At the Boltzmann equation in PET-MAD, on a structure that the potential relaxed and DFT didn't level, HfCoAs (space group F-43m) (temperature: 300) shows an average lattice thermal conductivity at 300 K from the Boltzmann transport equation with a machine-learned potential of 12.95 W/m-K, a lattice contribution to the thermal conductivity at 300 K, maximum over all directions (Boltzmann transport, machine-learnt potential) of 12.95 W/m-K, a smallest eigenvalue of κ_lat (ML potential, phonon BTE, T = 300 K) of 12.95 W/m-K, a κL,max/κL,min at 300 K (MLIP, BTE) of 1.00, an isotropic average of κl at 300 K in the absence of isotopic disorder (MLFF-based Boltzmann transport calculation) of 13.04 W/m-K and an average phonon linewidth-to-frequency ratio at 300 K from the Boltzmann transport equation with a machine-learned interatomic potential of 0.67 %. At the a learned potential, on a structure that the potential relaxed and DFT didn't level, Cs3LiF4 (space group R-3c) shows an equilibrium volume V0 from ML force field relaxation only (no DFT relaxation) of 22.58 Å3/atom, an E_f (MLIP energy and geometry, not DFT-relaxed) of -2.927 eV per atom and a MLIP energy above competing phases (MLIP-relaxed structure, no DFT relaxation) of 31 meV atom⁻¹. At the r2SCAN+rVV10 level, the (110) facet of zinc blende ZnPo shows an ionization energy of 4.88 eV. At the r2SCAN+rVV10 level, the (11-1) surface of CuAuAs2Te2 (space group Cc) (remark: may be polar) shows an E_surf of 0.58 J m⁻². According to r²SCAN, the (100) facet of monoclinic YSeS (space group P21/c, No. 14) has an E_surf of 0.45 J m⁻². At the r²SCAN level, cubic Hf2WOs (space group Fm-3m, No. 225) shows an rms electron velocity at the Fermi level of 6.09 10⁵ m/s. At the HSE06 level, KAuO2 (space group Pmmm) (temperature: 300) shows a κL,c (300 K, BTE, HSE06) of 26.33 W/m-K. According to r²SCAN, the (011) facet of orthorhombic RhSn (space group Pnma, No. 62) has an E_surf of 1.28 J m⁻². At the r²SCAN level, SnGeO3 (space group R-3) shows a shear modulus of elasticity of 27 GPa and an E of 65 GPa. At the r²SCAN level, the (311) facet of cubic ZnAl3 (space group Pm-3m, No. 221) shows an E_surf of 1.02 J m⁻². At the AMSET without the carriers' screening of phonons (r2SCAN's bands fitted to HSE06's, with spin-orbit coupling) level, monoclinic Si2Te3 (space group Cm, No. 8) (temperature: 600, bands: hse06, carriers: electrons, doping: 19) shows an n-type carrier mobility at 600 K computed with AMSET of 4 cm² V⁻¹ s⁻¹, an AMSET electron mobility along the second-best axis at 600 K of 4 cm² V⁻¹ s⁻¹, a ratio of POP to total scattering rate for electrons in the pristine crystal at T = 600 K of 81 %, an inverse electron lifetime due to polar phonons in the impurity-free crystal at 600 K of 136.6 per ps, a μe (n = 10¹⁹ cm⁻³, 600 K, AMSET) of 3 cm² V⁻¹ s⁻¹ and an AMSET n-type conductivity at 600 K for n = 10¹⁹ cm⁻³ of 5 S/cm. At the HSE06 level, cubic AlN (space group I-43d, No. 220) shows a calculated band-gap energy of 3.96 eV. When AlN (2H, P63mc) is measured, the band gap is 6.2 eV (direct). According to HSE06, tetragonal CeHf2GeO8 (space group I-42m, No. 121) has an E_f of -3.07 eV per atom. According to r²SCAN, monoclinic Cd2Te3O8 (space group C2/c, No. 15) has a mass density of 5.38 g/cc, an energy relative to competing phases of -3 meV atom⁻¹ and an E_coh per atom of 3.65 eV per atom. According to r2SCAN, from the Fermi surface, tetragonal TaReMnB2 (space group P4/mbm, No. 127) has a mean intraband plasma frequency of 2.52 eV. According to r²SCAN, NbMo2Ga (space group P42/mmc) has an atomic volume of 15.7 Å3/atom. According to HSE06, monoclinic CaTaSbO6 (space group P2/c, No. 13) has an E_f of -2.49 eV per atom. According to r²SCAN, the (13-41) facet of rhombohedral CoRu3Sb9Te3 (space group R3, No. 146) (no spin) (remark: may be polar) has an E_surf of 0.95 J m⁻². According to r²SCAN, orthorhombic LaIrSb3 (space group Pbcm, No. 57) has a compression modulus of 84 GPa. According to r²SCAN, monoclinic Cs2ReN3 (space group Cc, No. 9) has a compression modulus of 33 GPa. At the Meep, on r2SCAN with the gap of HSE06 level, rhombohedral CaHgTi2O6 (space group R3, No. 146) shows an efficiency η of a metalens zone (λ = 633 nm) of 54 %. According to HSE06, cubic Ba4Zr3TeO12 (space group Im-3m, No. 229) has a calculated band-gap energy of 2.76 eV. At the r²SCAN level, NiCu3Be4 (space group I4/mmm) shows a magnetic moment of 0.00 μ_B/atom. At the rev-vdW-DF2 level, monoclinic GeN2S2O8F6 (space group P21/c, No. 14) shows an atomic volume of 13.9 Å3/atom. According to Boltzmann equation in PET-OMat, on a structure that the potential relaxed and DFT didn't, orthorhombic Ca2GaVO5 (space group Pnma, No. 62) (temperature: 300) has a κC/(κP + κC) at 300 K (phonon BTE, ML potential) of 11.84 %, a 4-phonon scattering normalised by total scattering for heat-transporting modes at 300 K (phonon Boltzmann equation, MLFF) of 5.6 %, a phonon mean-free-path at a normalised accumulated thermal conductivity of 0.5 at 300 K (Peierls–Boltzmann equation, ML interatomic potential) of 27.5 nm, a lattice contribution to the a-axis thermal conductivity at 300 K (MLFF + BTE) of 4.99 W/m-K, a BTE-calculated LTC along the b axis at 300 K using a machine-learning force field (MLFF) of 5.60 W/m-K and a phonon thermal conductivity along the c axis at 300 K from the BTE with an ML potential of 4.92 W/m-K. At the r²SCAN level, GeTaS3 (space group Pnma) shows a magnetic moment of 0.00 μ_B/atom. At the r²SCAN level, tetragonal NaPtGa2Al4 (space group P4/mmm, No. 123) shows an E_f of -0.47 eV per atom. According to a model fitted to full electron-phonon transport (PBEsol, on bands fitted to HSE06's), orthorhombic MoO3 (space group Ama2, No. 40) (carriers: holes) (remark: not converged) has a p-type PF_max (averaged over directions, model fitted to full electron-phonon matrix elements) of 7.6 μW/(cm K²). At the r2SCAN+U level, CoSnNb2O8 (space group C2/m) shows a calculated min. direct gap of 2.27 eV and a calculated band gap including spin-orbit coupling of 2.21 eV. At the HSE06 level, orthorhombic MnPtO4 (space group P21212, No. 18) (wavelength: 193) shows a HSE06 refractive index at 193 nm of 2.35 and a birefringence Δn (λ = 193 nm, HSE06 bands) of 0.291. At the r2SCAN+U level, orthorhombic CrO2 (space group Pbcn, No. 60) shows a shear modulus of elasticity of 123 GPa and an E of 314 GPa. At the r2SCAN+U level, inverse spinel NiGa2O4 (space group Imma, No. 74) shows a mass density of 6.16 g/cc and an energy relative to competing phases of 6 meV atom⁻¹.